NaV2O5 (Pmmn) by r²SCAN+rVV10 (remark: in its own antiferromagnetic order) → magnetic moment per atom 0.0 μB per atom